Calculated properties

Sr<sub>2</sub>Ca<sub>2</sub>SiGe (Imma, orthorhombic) by HSE03 -> theoretical bandgap 0.7 eV
Nb<sub>4</sub>Cu<sub>8</sub>Al<sub>3</sub>Ga (I4/mmm, tetragonal) by r2SCAN -> theoretical bandgap 0.0 eV
(1 1 0)-oriented Fe<sub>6</sub>CoPt<sub>2</sub>Ni surface (P4mm, tetragonal), 5.8 Å slab by HSEsol -> theoretical bandgap 0.0 eV
In3Al2AsSb4 (C2), (100) surface, 19.8 Å film by LDA -> theoretical bandgap 0.7 eV
(0 1 0)-oriented SnBiSe<sub>3</sub> surface (P2<sub>1</sub>/m, monoclinic), 8.1 Å slab by TM -> theoretical bandgap 1.0 eV
(1 0 0)-oriented Au<sub>5</sub>Ag<sub>2</sub>Cu surface (I4/mmm, tetragonal), 8.0 Å slab by HISS -> theoretical bandgap 0.0 eV
TlCrOsO<sub>6</sub> (P312, trigonal) by HSE06 -> theoretical bandgap 0.0 eV
CoAl2Si2 (C2/m), (010) surface, 7.3 Å film by vdW-DF3-opt1 -> theoretical bandgap 0.0 eV
RhPd<sub>4</sub>Ni<sub>4</sub>, (100)-oriented film, around 8 Å in thickness, indices relative to the ordered structure's axes, outermost Ni exchanged for Pt by HSE06 -> theoretical bandgap 0.0 eV
Rb<sub>2</sub>PdN<sub>2</sub>O<sub>4</sub>Cl<sub>2</sub> (Cmce, orthorhombic) by r2SCAN -> theoretical bandgap 2.0 eV
Ti<sub>2</sub>Ta (P6/mmm, hexagonal) by HSEsol -> theoretical bandgap 0.0 eV
(1 0 0)-oriented SrCaHgP<sub>2</sub> surface (Cmc2<sub>1</sub>, orthorhombic), 8.5 Å slab by HSE06 -> theoretical bandgap 1.3 eV
AgAlSiSe<sub>4</sub> (I-4, tetragonal) by HSE06 -> theoretical bandgap 2.9 eV
BaCa2MgSn2O8 (P-3) by optPBE-vdW -> theoretical bandgap 2.5 eV
(1 1 0)-oriented Ti<sub>3</sub>TaNb surface (C2/m, monoclinic), 6.4 Å slab by HSE06 -> theoretical bandgap 0.0 eV
In3Al2PAs4 (Imm2), (100) surface, 6.2 Å film by N12-SX -> theoretical bandgap 0.8 eV
Al2C (P63/mmc), (11-20) surface, 9.3 Å film by HSE06 -> theoretical bandgap 0.5 eV
Mg6La2Ge3 (P-62m), (10-10) surface, 14.2 Å film by HSE06 -> theoretical bandgap 0.0 eV
TaPt<sub>5</sub>, (110)-oriented film, t<sub>film</sub> ≈ 14 Å, surface ∥ parent {311}_cubic, outermost Pt → Ni by HSE06 -> theoretical bandgap 0.0 eV
(0 0 1)-oriented NbSn surface (Cmcm, orthorhombic), 11.1 Å slab by MS-PBEl -> theoretical bandgap 0.0 eV
BaAl<sub>2</sub>S<sub>4</sub>, (100)-oriented film, around 8 Å in thickness, indices relative to the ordered structure's axes, outermost S exchanged for O by PBEsol -> theoretical bandgap 3.2 eV
Pd<sub>3</sub>In<sub>2</sub>Sb, (110)-oriented film, ca. 12 Å thick, in the ordered crystal's own setting by HSE06 -> theoretical bandgap 0.0 eV
(1 0 0)-oriented Mg<sub>2</sub>IrSi<sub>2</sub> surface (P4/mbm, tetragonal), 9.3 Å slab by PBEsol -> theoretical bandgap 0.0 eV
Ta2WMoC4 (P3m1), (11-20) surface, 7.4 Å film by optB88-vdW -> theoretical bandgap 0.0 eV
(1 1 0)-oriented Ni<sub>2</sub>CuAl surface (Pmmm, orthorhombic), 8.2 Å slab by PBEsol -> theoretical bandgap 0.0 eV
(1 1 0)-oriented Ir<sub>4</sub>Rh surface (I4/m, tetragonal), 4.3 Å slab by HSE06 -> theoretical bandgap 0.0 eV
α-CsReO<sub>4</sub> by PBEsol -> theoretical bandgap 4.4 eV
CrNi2 (I4/mmm) by HSE06 -> theoretical bandgap 0.0 eV
AgBi<sub>2</sub>S<sub>3</sub>F (P2<sub>1</sub>/m, monoclinic) by HSEsol+SOC -> theoretical bandgap 1.2 eV
PdAu2Zn6 (C2/m), (001) surface, 7.8 Å film by r2SCAN -> theoretical bandgap 0.0 eV
(0 1 0)-oriented Ba<sub>2</sub>SeTe surface (Pmmn, orthorhombic), 10.2 Å slab by GW (G0W0@PBE) -> theoretical bandgap 3.1 eV
(10-10)-oriented W<sub>2</sub>Fe<sub>3</sub>Si surface (P6<sub>3</sub>/mmc, hexagonal), 8.1 Å slab by PBEsol+DMFT -> theoretical bandgap 0.0 eV